DFT results

Hf4Zr3SbO16 (space group P1) / r2SCAN / net magnetization 0.00 μ_B/atom
BaCu2Si2 (space group I4/mmm) / r2SCAN / net magnetization 0.00 μ_B/atom
tetragonal Cu2S / r2SCANh / net magnetization 0.00 μ_B/atom
CoNi2Sn2S2 (space group C2/m) / r2SCAN / net magnetization 0.22 μ_B/atom
SrMgTe2 (space group P21/c) / r2SCAN+rVV10 / net magnetization 0.00 μ_B/atom
Na10YSb9Te20 (space group C2/c) / r2SCAN / net magnetization 0.00 μ_B/atom
Mg2Cu3Ge (space group P4132) / r2SCAN / net magnetization 0.00 μ_B/atom
Ho4GaSbS9 (space group Aea2) / HSE06 (remark: 4f moments left out) / net magnetization 0.00 μ_B/atom